Relaxed structures from a DFT study of these cases:
- a Si vacancy with added 4 H near the interface of HfO2 on Si(001)
- a Si vacancy near the interface of HfO2 on Si(001)

They can include metastable forms and reference structures, such as a clean host or a free molecule. Learned potentials proposed many of the starting structures, and made any amorphous part.

A periodic cell (H8Hf39O90Si103, charge +1, net moment 1 μB), relaxed in r2SCAN:
240
Lattice="10.8885 0 0 0 10.8885 0 -0.3885 -0.5417 31.6355" pbc="T T T"
O 1.333 9.362 0.127
O 1.207 4.161 0.226
Si 7.642 8.37 0.361
Si 0.157 10.483 0.391
Si 5.356 10.695 0.4
Si 2.402 3.068 0.522
Si 10.873 5.187 0.625
Si 7.447 3.179 0.695
Si 5.825 4.97 0.704
Si 2.389 8.222 0.652
Si 1.234 1.316 1.658
Si 9.325 9.474 1.668
Si 6.54 1.332 1.795
Si 9.309 4.019 1.891
Si 3.973 4.104 1.899
Si 1.141 6.75 1.934
Si 6.697 6.791 1.871
Si 3.928 9.494 1.85
Si 2.558 0.019 3.144
Si 8.015 -0.017 3.074
Si 10.729 2.606 3.12
Si 5.228 2.656 3.239
Si 2.589 5.449 3.237
Si 5.287 8.126 3.199
Si 10.633 8.153 3.168
Si 8.061 5.47 3.26
Si 9.357 1.304 4.507
Si 1.197 4.023 4.496
Si 6.634 4.062 4.532
Si 1.162 9.526 4.483
Si 6.672 9.522 4.493
Si 3.888 1.322 4.586
Si 3.915 6.809 4.589
Si 9.39 6.806 4.618
Si 5.302 -0.03 5.88
Si 10.707 -0.032 5.886
Si 2.543 2.705 5.907
Si 8.011 2.693 5.867
Si 5.277 5.419 5.909
Si 10.768 5.409 5.893
Si 2.525 8.177 5.884
Si 7.998 8.175 5.905
Si 1.185 1.338 7.235
Si 9.376 4.058 7.221
Si 6.642 6.8 7.241
Si 3.917 9.518 7.228
Si 6.651 1.34 7.252
Si 3.91 4.066 7.276
Si 1.21 6.785 7.272
Si 9.361 9.51 7.278
Si 2.561 -0.01 8.581
Si 8.005 -0.013 8.635
Si 5.287 2.701 8.618
Si 10.741 2.715 8.581
Si 8.022 5.436 8.566
Si 10.721 8.142 8.629
Si 5.266 8.151 8.581
Si 2.567 5.436 8.65
Si 9.41 1.365 9.943
Si 6.67 4.098 9.934
Si 3.892 1.343 9.966
Si 1.181 4.059 9.99
Si 3.946 6.814 9.983
Si 9.358 6.763 9.977
Si 1.225 9.517 9.956
Si 6.606 9.497 9.965
Si -0.113 0.012 11.306
Si 5.227 -0.032 11.319
Si 8.082 2.771 11.256
Si 5.32 5.447 11.314
Si 7.951 8.1 11.309
Si 2.576 8.171 11.336
Si 2.544 2.697 11.35
Si 10.726 5.428 11.367
Si 6.717 1.355 12.469
Si 9.381 9.479 12.534
Si 3.881 4.152 12.624
Si 1.239 6.792 12.692
Si 1.208 1.35 12.768
Si 9.372 4.077 12.759
Si 6.625 6.762 12.767
Si 3.893 9.515 12.759
H 6.058 2.192 13.492
H 4.71 3.38 13.571
Si 8.02 -0.003 13.762
Si 10.694 8.158 13.918
Si -0.118 2.753 14.138
Si 2.62 5.454 14.078
Si 5.224 8.115 14.111
Si 2.538 -0.021 14.171
Si 7.997 5.401 14.161
H 4.862 1.916 14.851
Si 6.673 9.619 15.149
Si 9.237 1.325 15.227
Si 9.469 6.794 15.374
Si 1.109 9.437 15.38
Si 1.309 4.105 15.514
Si 3.916 6.768 15.598
Si 3.871 1.207 15.707
Si 6.729 4.218 15.758
Si 8.121 8.37 16.418
Si 10.339 -0.247 16.511
Si 1.976 7.655 16.629
Si 7.671 2.288 16.692
Si 0.334 5.896 16.692
Si 5.536 -0.037 16.799
Si 2.918 3.004 16.922
Si 5.13 5.311 17.111
O 9.192 9.526 17.178
O 6.594 1.155 17.308
O 7.044 7.7 17.392
O 4.024 4.106 17.507
H 8.403 2.752 17.906
O 10.618 0.479 17.975
H 2.159 8.103 18.029
O 5.065 9.86 18.052
O -0.018 5.454 18.214
O 2.434 2.378 18.375
O 5.64 5.914 18.559
H 6.43 2.675 19.042
Hf 5.945 8.021 19.043
Hf 9.24 10.267 19.243
Hf 0.985 1.429 19.45
O 7.661 9.11 19.459
O 1.666 10.328 19.534
O 5.95 3.304 19.595
O 3.838 7.882 19.6
Hf 3.647 9.986 19.73
O 8.07 0.929 19.85
O 10.574 2.879 19.796
O 8.589 6.237 19.836
Hf 10.099 4.896 19.937
O 4.532 1.01 19.995
Hf 3.925 3.123 20.243
O 10.108 8.779 20.239
Hf 6.841 5.1 20.447
O 2.469 4.499 20.487
O 8.45 3.817 20.586
O 5.384 9.533 20.728
O 10.46 0.414 20.754
O 6.532 7.174 20.788
Hf 6.357 0.467 20.892
O 4.814 4.991 21.035
O 2.131 1.942 21.052
Hf 3.275 6.559 21.114
Hf 8.424 7.9 21.183
Hf 9.149 2.049 21.346
O 0.335 5.294 21.514
Hf 0.824 9.589 21.466
O 1.493 7.651 21.571
O 2.913 10.071 21.644
O 7.55 9.914 21.915
O 7.22 1.896 22.104
O 4.145 2.801 22.238
Hf 1.598 3.796 22.282
O 9.114 6.346 22.401
O 4.365 7.53 22.371
O 6.89 4.971 22.477
O 10.609 2.823 22.551
O 5.239 0.33 22.719
Hf 3.212 0.841 22.772
O 10.096 8.727 22.77
Hf 5.63 8.955 22.846
O 3.002 5.357 22.915
Hf 0.135 6.765 23.001
Hf 5.025 4.507 23.23
O 1.011 -0.278 23.262
O 7.417 7.971 23.273
O 9.15 0.776 23.383
O 2.006 2.243 23.642
Hf 8.582 9.756 23.774
O 0.831 5.027 24.036
Hf 7.832 6.002 24.031
Hf 0.17 1.457 24.077
Hf 6.769 1.472 24.075
O 1.614 7.712 24.335
O 6.082 3.265 24.366
O 3.261 -0.257 24.514
O 5.725 5.997 24.513
O 6.685 10.335 24.522
O 9.918 6.658 24.829
O 4.915 8.578 24.774
Hf 2.607 5.965 24.938
O 3.682 4.215 25.088
O 8.543 4.421 25.198
Hf 1.637 9.552 25.297
O 5.089 1.364 25.547
O 0.244 2.843 25.523
O 7.987 1.505 25.748
O 8.916 9.612 25.715
O 0.689 0.381 25.783
Hf 10.506 4.783 25.763
O 7.641 7.049 25.846
Hf 4.773 10.292 25.909
Hf 5.661 7.24 26.13
Hf 4.342 2.977 26.455
O 1.401 5.639 26.525
O 3.641 6.813 26.473
Hf 9.406 7.748 26.594
O 0.355 8.666 26.747
Hf 7.771 3.279 26.82
O 3.049 9.477 26.793
O 5.914 4.181 26.882
O 6.207 9.182 27.048
Hf 7.997 -0.139 27.305
O 9.754 3.364 27.332
Hf 0.455 1.812 27.358
O 2.474 2.692 27.353
O 9.88 5.968 27.497
O 4.481 0.335 27.919
O 9.799 0.487 27.867
O 7.07 1.691 27.991
Hf 2.316 6.664 28.114
O 6.107 6.721 28.116
O 8.883 8.889 28.215
O 1.418 0.213 28.534
O 7.812 4.308 28.722
O 3.652 5.276 28.666
Hf -0.081 9.716 28.707
O 4.719 2.945 28.756
Hf 3.116 9.925 28.821
Hf 5.842 4.876 28.877
Hf 10.055 4.604 29.015
O 1.635 8.463 29.006
O 0.495 2.963 29.089
O 6.925 -0.445 29.175
Hf 2.465 3.622 29.169
O 1.172 5.364 29.161
O 4.367 8.427 29.22
Hf 6.355 8.475 29.189
Hf 5.627 1.164 29.278
O 7.495 7.343 30.469
O 10.194 10.254 30.512
O 4.41 -0.057 30.613
O 2.772 2.404 30.72
H 7.252 2.309 30.842
O 5.348 4.869 30.783
O 9.757 5.117 30.898
H 2.651 7.005 31.129
O 6.083 9.003 31.534

A periodic cell (H8Hf39O90Si103, charge +1, net moment 1 μB), relaxed in r2SCAN:
240
Lattice="10.8885 0 0 0 10.8885 0 -0.3885 -0.5417 31.6355" pbc="T T T"
O 1.325 9.348 0.125
O 1.203 4.149 0.222
Si 7.638 8.36 0.356
Si 0.154 10.474 0.389
Si 5.351 10.685 0.395
Si 2.4 3.057 0.516
Si 10.871 5.176 0.623
Si 2.385 8.21 0.648
Si 7.443 3.168 0.691
Si 5.822 4.96 0.701
Si 1.232 1.305 1.655
Si 9.32 9.463 1.663
Si 6.536 1.321 1.79
Si 3.924 9.482 1.845
Si 9.306 4.008 1.886
Si 3.969 4.093 1.895
Si 1.139 6.737 1.932
Si 6.695 6.78 1.867
Si 2.555 0.005 3.141
Si 8.01 -0.028 3.07
Si 10.726 2.594 3.116
Si 5.223 2.643 3.234
Si 2.586 5.435 3.235
Si 5.284 8.114 3.195
Si 10.628 8.141 3.163
Si 8.058 5.457 3.257
Si 9.352 1.291 4.502
Si 1.194 4.01 4.494
Si 6.63 4.048 4.525
Si 1.158 9.512 4.479
Si 6.667 9.51 4.49
Si 3.884 1.308 4.583
Si 3.912 6.795 4.586
Si 9.388 6.794 4.615
Si 5.296 -0.045 5.879
Si 10.702 -0.047 5.879
Si 2.539 2.689 5.905
Si 8.005 2.681 5.862
Si 5.274 5.403 5.904
Si 10.765 5.396 5.891
Si 2.52 8.162 5.88
Si 7.995 8.162 5.901
Si 1.175 1.323 7.23
Si 6.646 1.327 7.248
Si 9.368 4.047 7.217
Si 6.639 6.785 7.233
Si 3.909 9.5 7.226
Si 3.907 4.051 7.272
Si 1.21 6.77 7.273
Si 9.359 9.497 7.274
Si 2.548 -0.028 8.575
Si 8 -0.027 8.63
Si 5.283 2.687 8.616
Si 10.732 2.702 8.574
Si 8.021 5.429 8.564
Si 5.258 8.126 8.575
Si 10.719 8.128 8.627
Si 2.568 5.417 8.652
Si 9.405 1.351 9.94
Si 6.671 4.087 9.928
Si 6.602 9.472 9.948
Si 3.883 1.323 9.952
Si 1.178 4.04 9.985
Si 3.949 6.785 9.992
Si 9.36 6.752 9.981
Si 1.22 9.497 9.961
Si 5.22 -0.062 11.291
Si -0.122 -0.001 11.305
Si 2.543 2.673 11.348
Si 8.08 2.762 11.252
Si 5.326 5.41 11.335
Si 2.576 8.146 11.339
Si 7.944 8.091 11.306
Si 10.731 5.411 11.367
Si 6.65 1.382 12.434
Si 9.342 9.501 12.539
Si 3.885 4.101 12.61
Si 1.248 6.766 12.701
Si 1.197 1.338 12.766
Si 9.367 4.075 12.761
Si 6.629 6.752 12.772
Si 3.888 9.503 12.754
H 5.842 2.28 13.298
Si 7.965 0.043 13.767
Si 10.68 8.16 13.909
Si -0.121 2.75 14.137
Si 2.658 5.405 14.09
Si 5.221 8.108 14.107
Si 2.52 -0.04 14.166
Si 8.022 5.423 14.173
H 4.795 1.87 14.748
H 5.558 3.74 14.734
Si 6.664 9.617 15.149
Si 9.221 1.339 15.23
Si 9.479 6.806 15.383
Si 1.091 9.431 15.375
Si 1.309 4.098 15.521
Si 3.916 6.767 15.602
Si 3.853 1.2 15.682
Si 6.629 4.208 15.668
Si 8.12 8.377 16.418
Si 10.329 -0.239 16.505
Si 1.976 7.659 16.621
Si 7.635 2.316 16.668
Si 0.342 5.898 16.692
Si 5.528 -0.031 16.789
Si 2.928 3.005 16.917
Si 5.141 5.324 17.127
O 9.184 9.537 17.179
O 6.581 1.169 17.297
O 7.038 7.71 17.39
O 4.037 4.106 17.502
H 8.348 2.853 17.864
O 10.617 0.488 17.968
H 2.169 8.108 18.019
O 5.059 9.874 18.049
O -0.013 5.458 18.214
O 2.45 2.372 18.37
O 5.656 5.92 18.573
Hf 5.947 8.032 19.047
H 6.444 2.684 19.053
Hf 9.242 10.277 19.24
Hf 0.988 1.436 19.443
O 7.662 9.121 19.458
O 1.667 10.335 19.53
O 5.955 3.312 19.598
O 3.841 7.888 19.598
Hf 3.647 9.994 19.727
O 8.071 0.942 19.841
O 10.576 2.885 19.789
O 8.591 6.245 19.833
Hf 10.102 4.903 19.936
O 4.536 1.016 19.997
Hf 3.93 3.127 20.24
O 10.11 8.787 20.234
O 2.473 4.503 20.482
Hf 6.845 5.109 20.45
O 8.453 3.825 20.585
O 10.462 0.422 20.749
O 5.386 9.539 20.725
O 6.536 7.185 20.794
Hf 6.361 0.471 20.888
O 2.132 1.947 21.048
O 4.816 4.998 21.036
Hf 3.276 6.565 21.113
Hf 8.43 7.908 21.183
Hf 9.152 2.055 21.342
O 0.34 5.299 21.512
Hf 0.825 9.594 21.462
O 1.494 7.657 21.568
O 2.913 10.077 21.64
O 7.555 9.919 21.912
O 7.223 1.899 22.101
O 4.144 2.807 22.237
Hf 1.603 3.799 22.278
O 9.116 6.35 22.398
O 4.365 7.537 22.369
O -0.276 2.828 22.546
O 6.892 4.974 22.479
O 5.241 0.335 22.717
Hf 3.215 0.845 22.769
O 10.097 8.731 22.765
Hf 5.634 8.959 22.843
O 3.002 5.362 22.913
Hf 0.138 6.769 22.999
Hf 5.026 4.511 23.229
O 1.011 -0.274 23.258
O 7.422 7.977 23.274
O 9.153 0.782 23.381
O 2.009 2.246 23.639
Hf 8.585 9.761 23.774
O 0.832 5.031 24.034
Hf 7.836 6.006 24.03
Hf 0.172 1.461 24.074
Hf 6.771 1.474 24.073
O 1.615 7.716 24.332
O 6.08 3.267 24.364
O 3.262 -0.254 24.511
O 5.727 6.001 24.512
O 6.687 10.337 24.518
O 9.919 6.661 24.827
O 4.918 8.581 24.771
Hf 2.608 5.968 24.937
O 3.684 4.22 25.086
O 8.544 4.423 25.198
Hf 1.637 9.555 25.294
O 5.09 1.366 25.546
O 0.246 2.846 25.52
O 7.987 1.507 25.747
O 8.917 9.614 25.714
O 0.689 0.384 25.779
Hf 10.508 4.786 25.761
O 7.642 7.052 25.846
Hf 4.773 10.294 25.907
Hf 5.663 7.243 26.128
Hf 4.344 2.979 26.452
O 1.403 5.642 26.525
O 3.643 6.817 26.471
Hf 9.408 7.75 26.593
O 0.355 8.67 26.744
Hf 7.773 3.28 26.819
O 3.048 9.48 26.789
O 5.917 4.181 26.881
O 6.207 9.184 27.046
Hf 7.998 -0.138 27.306
O 9.756 3.366 27.33
Hf 0.456 1.813 27.356
O 2.476 2.693 27.35
O 9.882 5.97 27.496
O 4.482 0.335 27.918
O 9.8 0.489 27.866
O 7.071 1.691 27.991
Hf 2.321 6.666 28.115
O 6.108 6.721 28.112
O 8.885 8.89 28.213
O 1.42 0.214 28.53
O 7.813 4.308 28.72
O 3.655 5.275 28.662
Hf -0.08 9.718 28.704
O 4.72 2.944 28.752
Hf 3.117 9.927 28.82
Hf 5.845 4.876 28.875
Hf 10.059 4.605 29.013
O 1.634 8.465 29.004
O 0.498 2.964 29.086
O 6.924 -0.446 29.175
Hf 2.468 3.622 29.166
O 1.175 5.365 29.16
O 4.362 8.421 29.21
Hf 6.351 8.473 29.187
Hf 5.628 1.164 29.277
O 7.491 7.335 30.463
O 10.194 10.251 30.51
O 4.406 -0.065 30.608
O 2.772 2.398 30.715
H 7.248 2.299 30.837
O 5.346 4.862 30.78
O 9.757 5.112 30.897
H 2.646 6.994 31.124
O 6.078 8.993 31.527

A periodic cell (H8Hf39O90Si103, charge +2), relaxed in r2SCAN:
240
Lattice="10.8885 0 0 0 10.8885 0 -0.3885 -0.5417 31.6355" pbc="T T T"
O 1.335 9.346 0.131
O 1.21 4.145 0.232
Si 7.647 8.359 0.355
Si 0.161 10.469 0.388
Si 5.363 10.687 0.395
Si 2.408 3.053 0.514
Si 10.877 5.172 0.623
Si 2.395 8.206 0.644
Si 7.455 3.164 0.69
Si 5.832 4.953 0.7
Si 1.241 1.301 1.651
Si 9.33 9.458 1.664
Si 6.548 1.318 1.792
Si 3.935 9.479 1.841
Si 9.314 4.003 1.887
Si 3.981 4.084 1.895
Si 1.149 6.733 1.927
Si 6.704 6.776 1.864
Si 2.565 0.001 3.135
Si 8.021 -0.032 3.067
Si 10.735 2.588 3.112
Si 5.235 2.636 3.235
Si 2.596 5.43 3.228
Si 5.293 8.11 3.19
Si 10.639 8.136 3.16
Si 8.066 5.453 3.254
Si 9.362 1.286 4.497
Si 1.203 4.005 4.485
Si 6.642 4.044 4.524
Si 1.167 9.508 4.472
Si 6.677 9.505 4.483
Si 3.893 1.3 4.58
Si 3.922 6.791 4.577
Si 9.396 6.79 4.609
Si 5.307 -0.053 5.876
Si 10.71 -0.054 5.873
Si 2.546 2.684 5.897
Si 8.02 2.675 5.861
Si 5.283 5.4 5.895
Si 10.775 5.389 5.883
Si 2.531 8.157 5.872
Si 8.005 8.161 5.894
Si 1.184 1.315 7.219
Si 6.656 1.321 7.24
Si 9.387 4.045 7.215
Si 6.65 6.78 7.221
Si 3.917 9.49 7.222
Si 3.915 4.047 7.257
Si 1.213 6.77 7.259
Si 9.366 9.493 7.269
Si 2.551 -0.039 8.566
Si 8.007 -0.031 8.625
Si 5.288 2.685 8.601
Si 10.746 2.686 8.575
Si 2.575 5.413 8.637
Si 8.035 5.43 8.552
Si 5.277 8.12 8.571
Si 10.727 8.124 8.624
Si 3.895 1.314 9.928
Si 9.405 1.349 9.937
Si 6.684 4.08 9.901
Si 6.609 9.473 9.944
Si 1.179 4.058 9.976
Si 3.931 6.794 9.977
Si 9.362 6.756 9.975
Si 1.218 9.499 9.956
Si 8.081 2.766 11.248
Si 5.218 -0.067 11.285
Si -0.126 -0.001 11.306
Si 2.54 2.632 11.344
Si 5.372 5.428 11.319
Si 7.951 8.098 11.307
Si 2.578 8.154 11.341
Si 10.724 5.407 11.367
Si 6.626 1.404 12.414
Si 3.784 4.222 12.481
Si 9.337 9.509 12.544
Si 1.245 6.764 12.68
Si 1.181 1.331 12.781
Si 9.359 4.077 12.762
Si 6.638 6.773 12.785
Si 3.884 9.511 12.756
H 5.778 2.332 13.227
Si 7.943 0.064 13.776
Si 10.678 8.159 13.924
Si -0.135 2.753 14.139
Si 2.659 5.405 14.131
Si 5.216 8.121 14.108
Si 2.515 -0.042 14.173
Si 8.02 5.426 14.178
H 4.784 1.871 14.73
H 5.55 3.751 14.72
Si 9.206 1.35 15.238
Si 6.652 9.63 15.154
Si 9.467 6.812 15.393
Si 1.082 9.438 15.385
Si 1.287 4.093 15.527
Si 3.918 6.79 15.609
Si 3.845 1.21 15.674
Si 6.613 4.222 15.66
Si 8.104 8.387 16.428
Si 10.313 -0.231 16.515
Si 1.966 7.665 16.628
Si 7.617 2.33 16.67
Si 0.329 5.903 16.701
Si 5.515 -0.023 16.795
Si 2.916 3.006 16.919
Si 5.132 5.334 17.13
O 9.173 9.542 17.176
O 6.568 1.179 17.287
O 7.014 7.713 17.38
O 4.023 4.116 17.467
H 8.325 2.88 17.861
O 10.607 0.492 17.969
H 2.178 8.097 18.027
O 5.044 9.881 18.042
O -0.016 5.452 18.215
O 2.438 2.37 18.36
O 5.637 5.927 18.57
H 6.46 2.681 19.085
Hf 5.939 8.033 19.062
Hf 9.235 10.282 19.252
O 7.659 9.119 19.45
Hf 0.987 1.44 19.458
O 1.662 10.337 19.528
O 5.951 3.327 19.588
O 3.835 7.893 19.597
Hf 3.642 10 19.738
O 8.062 0.948 19.841
O 10.571 2.887 19.789
O 8.586 6.242 19.829
Hf 10.096 4.902 19.949
O 4.541 1.018 19.997
O 10.107 8.788 20.236
Hf 3.939 3.125 20.271
O 2.476 4.497 20.489
Hf 6.846 5.107 20.467
O 8.452 3.823 20.598
O 5.386 9.535 20.721
O 10.456 0.424 20.751
O 6.535 7.182 20.797
Hf 6.359 0.466 20.899
O 4.818 4.996 21.048
O 2.135 1.946 21.052
Hf 3.272 6.564 21.121
Hf 8.431 7.909 21.188
Hf 9.148 2.052 21.356
O 0.342 5.302 21.514
Hf 0.822 9.593 21.468
O 1.494 7.657 21.571
O 2.911 10.076 21.643
O 7.561 9.916 21.906
O 7.217 1.898 22.109
O 4.151 2.8 22.255
Hf 1.599 3.802 22.289
O 9.116 6.35 22.394
O 4.364 7.539 22.37
O 10.61 2.83 22.549
O 6.894 4.969 22.489
O 5.236 0.323 22.72
Hf 3.207 0.837 22.787
O 10.099 8.732 22.766
O 3.002 5.364 22.918
Hf 5.633 8.957 22.853
Hf 0.137 6.771 23.005
Hf 5.026 4.513 23.245
O 1.015 -0.267 23.256
O 7.424 7.978 23.274
O 9.154 0.782 23.377
O 2.006 2.248 23.645
Hf 8.585 9.763 23.779
O 0.83 5.031 24.036
Hf 7.838 6.008 24.036
Hf 0.169 1.462 24.08
Hf 6.765 1.475 24.083
O 1.611 7.717 24.336
O 6.079 3.269 24.383
O 3.257 -0.259 24.521
O 5.728 6.005 24.514
O 6.691 10.336 24.517
O 9.916 6.663 24.828
O 4.918 8.582 24.775
Hf 2.606 5.971 24.943
O 3.683 4.223 25.088
O 8.544 4.424 25.199
Hf 1.634 9.552 25.306
O 5.087 1.361 25.545
O 0.246 2.846 25.525
O 7.989 1.508 25.746
O 8.923 9.615 25.716
O 0.684 0.381 25.782
Hf 10.507 4.785 25.765
O 7.641 7.053 25.849
Hf 4.772 10.292 25.915
Hf 5.662 7.243 26.134
Hf 4.347 2.981 26.452
O 1.4 5.642 26.527
O 3.641 6.818 26.475
Hf 9.405 7.749 26.598
Hf 7.772 3.283 26.82
O 0.357 8.665 26.756
O 3.049 9.476 26.797
O 5.915 4.189 26.884
O 6.209 9.185 27.047
Hf 8 -0.135 27.307
O 2.477 2.695 27.349
O 9.754 3.365 27.333
Hf 0.457 1.813 27.36
O 9.88 5.968 27.497
O 4.48 0.335 27.92
O 9.801 0.489 27.871
O 7.068 1.693 27.987
Hf 2.314 6.665 28.117
O 6.109 6.724 28.117
O 8.881 8.89 28.216
O 1.42 0.213 28.534
O 7.812 4.308 28.723
O 3.653 5.281 28.668
Hf -0.079 9.717 28.705
O 4.719 2.947 28.751
Hf 3.118 9.925 28.825
Hf 5.844 4.878 28.876
Hf 10.057 4.603 29.014
O 1.639 8.464 29.013
O 0.499 2.964 29.089
O 6.927 -0.44 29.176
Hf 2.47 3.623 29.164
O 1.172 5.364 29.163
O 4.377 8.435 29.226
Hf 6.364 8.477 29.185
Hf 5.627 1.166 29.274
O 7.5 7.334 30.465
O 10.195 10.246 30.515
O 4.415 -0.055 30.619
O 2.778 2.398 30.714
H 7.268 2.293 30.841
O 5.345 4.856 30.784
O 9.757 5.106 30.902
H 2.657 6.988 31.123
O 6.093 8.997 31.537

A periodic cell (H8Hf39O90Si103), relaxed in r2SCAN:
240
Lattice="10.8885 0 0 0 10.8885 0 -0.3885 -0.5417 31.6355" pbc="T T T"
O 1.33 9.357 0.126
O 1.2 4.158 0.228
Si 7.639 8.372 0.359
Si 0.156 10.481 0.385
Si 5.356 10.699 0.398
Si 2.398 3.068 0.521
Si 10.868 5.187 0.625
Si 7.444 3.18 0.699
Si 5.823 4.971 0.702
Si 2.389 8.221 0.655
Si 1.23 1.315 1.657
Si 9.322 9.475 1.667
Si 6.537 1.333 1.799
Si 9.305 4.022 1.895
Si 3.969 4.105 1.898
Si 1.138 6.749 1.936
Si 6.694 6.792 1.871
Si 3.926 9.497 1.851
Si 2.554 0.018 3.148
Si 8.013 -0.018 3.078
Si 10.725 2.605 3.123
Si 5.222 2.656 3.241
Si 2.586 5.447 3.241
Si 5.284 8.127 3.203
Si 10.629 8.153 3.17
Si 8.055 5.47 3.266
Si 9.353 1.303 4.513
Si 1.194 4.022 4.503
Si 6.626 4.062 4.537
Si 1.157 9.525 4.489
Si 6.669 9.521 4.499
Si 3.884 1.321 4.592
Si 3.911 6.808 4.595
Si 9.386 6.807 4.623
Si 5.297 -0.032 5.889
Si 10.702 -0.034 5.894
Si 2.54 2.703 5.917
Si 8.002 2.692 5.871
Si 5.271 5.418 5.919
Si 10.763 5.408 5.9
Si 2.52 8.176 5.891
Si 7.994 8.174 5.915
Si 1.179 1.337 7.244
Si 9.364 4.059 7.225
Si 3.913 9.514 7.238
Si 6.646 1.338 7.264
Si 3.904 4.065 7.29
Si 1.206 6.784 7.282
Si 6.637 6.798 7.251
Si 9.357 9.509 7.29
Si 2.557 -0.012 8.59
Si 5.285 2.7 8.633
Si 10.725 2.713 8.581
Si 8.017 5.435 8.58
Si 5.26 8.146 8.595
Si 10.717 8.139 8.643
Si 7.998 -0.017 8.651
Si 2.56 5.434 8.666
Si 3.885 1.343 9.977
Si 9.406 1.365 9.957
Si 1.152 4.06 9.991
Si 6.67 4.095 9.953
Si 3.948 6.804 10.003
Si 9.35 6.765 9.996
Si 1.224 9.514 9.969
Si 6.598 9.491 9.982
Si -0.115 0.01 11.319
Si 5.223 -0.033 11.334
Si 2.516 2.702 11.338
Si 8.087 2.772 11.28
Si 5.322 5.438 11.342
Si 7.938 8.092 11.335
Si 10.709 5.423 11.389
Si 2.575 8.167 11.352
Si 6.708 1.358 12.482
Si 9.374 9.481 12.548
Si 3.859 4.13 12.618
Si 1.239 6.785 12.704
Si 1.208 1.351 12.778
Si 9.353 4.09 12.803
Si 6.645 6.731 12.809
Si 3.895 9.508 12.78
H 6.074 2.22 13.503
H 4.654 3.297 13.535
Si 8.028 0.016 13.778
Si 10.685 8.149 13.926
Si 2.641 5.457 14.088
Si 5.23 8.1 14.125
Si 2.534 -0.023 14.187
Si -0.11 2.755 14.154
Si 7.946 5.34 14.258
H 4.865 1.886 14.81
Si 6.679 9.619 15.148
Si 9.224 1.363 15.254
Si 9.465 6.772 15.37
Si 1.102 9.432 15.375
Si 1.335 4.111 15.527
Si 6.476 4.043 15.572
Si 3.948 6.742 15.632
Si 3.886 1.212 15.702
Si 8.137 8.367 16.405
Si 10.336 -0.235 16.496
Si 1.996 7.658 16.62
Si 7.633 2.362 16.69
Si 0.346 5.908 16.685
Si 5.555 -0.025 16.8
Si 2.967 3.023 16.936
Si 5.216 5.254 17.119
O 9.194 9.536 17.175
O 6.609 1.153 17.327
O 7.058 7.72 17.394
O 4.044 4.104 17.634
H 8.377 2.749 17.928
O 10.628 0.479 17.971
H 2.148 8.12 18.022
O 5.074 9.863 18.055
O 0.004 5.472 18.217
O 2.448 2.367 18.376
O 5.706 5.9 18.585
H 6.438 2.693 19.017
Hf 5.958 8.017 19.028
Hf 9.242 10.271 19.228
Hf 0.985 1.425 19.431
O 7.667 9.113 19.468
O 1.672 10.328 19.532
O 5.973 3.27 19.638
O 3.848 7.879 19.595
Hf 3.653 9.983 19.712
O 10.583 2.883 19.791
O 8.602 6.251 19.838
O 8.08 0.928 19.857
Hf 10.109 4.902 19.92
O 4.517 1.013 19.997
Hf 3.916 3.138 20.178
O 10.117 8.787 20.227
Hf 6.843 5.111 20.421
O 2.464 4.512 20.473
O 8.459 3.829 20.578
O 5.383 9.549 20.727
O 10.468 0.418 20.752
O 6.539 7.189 20.799
Hf 6.353 0.49 20.879
O 2.127 1.95 21.042
O 4.812 5.002 21.015
Hf 3.278 6.56 21.095
Hf 8.433 7.904 21.173
Hf 9.155 2.061 21.328
O 0.335 5.29 21.511
Hf 0.826 9.592 21.455
O 1.491 7.652 21.563
O 2.911 10.081 21.639
O 7.539 9.924 21.922
O 7.231 1.907 22.099
O 4.136 2.819 22.205
Hf 1.609 3.79 22.262
O 9.114 6.343 22.403
O 4.362 7.532 22.362
O -0.271 2.82 22.546
O 6.885 4.976 22.465
O 5.25 0.352 22.716
Hf 3.231 0.862 22.738
O 10.086 8.722 22.755
Hf 5.635 8.952 22.821
O 3.003 5.358 22.904
Hf 0.136 6.763 22.989
Hf 5.023 4.504 23.201
O 0.991 -0.301 23.273
O 7.417 7.973 23.277
O 9.147 0.781 23.39
O 2.013 2.235 23.633
Hf 8.581 9.758 23.762
O 0.834 5.028 24.031
Hf 7.826 6 24.018
Hf 0.175 1.454 24.065
Hf 6.779 1.476 24.062
O 1.616 7.712 24.327
O 6.075 3.264 24.351
O 3.266 -0.25 24.494
O 5.718 5.994 24.506
O 6.682 10.344 24.527
O 9.921 6.658 24.825
O 4.919 8.578 24.761
Hf 2.609 5.964 24.922
O 3.676 4.212 25.078
O 8.542 4.42 25.193
Hf 1.641 9.561 25.269
O 5.093 1.369 25.544
O 0.242 2.843 25.514
O 7.988 1.51 25.75
O 8.911 9.611 25.708
O 0.699 0.387 25.782
Hf 10.507 4.785 25.752
O 7.64 7.042 25.844
Hf 4.78 10.295 25.884
Hf 5.66 7.24 26.115
Hf 4.341 2.979 26.442
O 1.404 5.636 26.517
O 3.642 6.812 26.465
Hf 9.408 7.749 26.58
O 0.354 8.673 26.733
Hf 7.773 3.28 26.814
O 3.053 9.479 26.776
O 5.914 4.178 26.877
O 6.207 9.182 27.042
Hf 7.995 -0.138 27.294
Hf 0.455 1.813 27.348
O 2.474 2.692 27.347
O 9.755 3.366 27.328
O 9.885 5.97 27.492
O 4.485 0.336 27.909
O 9.8 0.486 27.858
O 7.076 1.694 27.993
Hf 2.313 6.66 28.099
O 6.102 6.721 28.109
O 8.885 8.887 28.207
O 1.42 0.213 28.529
O 7.812 4.313 28.717
O 3.651 5.277 28.66
Hf -0.08 9.715 28.692
O 4.717 2.945 28.755
Hf 3.117 9.924 28.795
Hf 5.841 4.876 28.87
Hf 10.057 4.605 29.008
O 1.637 8.459 28.991
O 0.496 2.963 29.084
O 6.926 -0.446 29.168
Hf 2.466 3.62 29.162
O 1.173 5.362 29.156
O 4.371 8.435 29.221
Hf 6.356 8.475 29.178
Hf 5.626 1.163 29.27
O 7.492 7.345 30.467
O 10.198 10.248 30.503
O 4.416 -0.048 30.613
O 2.768 2.408 30.719
H 7.253 2.31 30.847
O 5.351 4.868 30.779
O 9.757 5.115 30.894
H 2.651 7.003 31.132
O 6.083 9.007 31.535
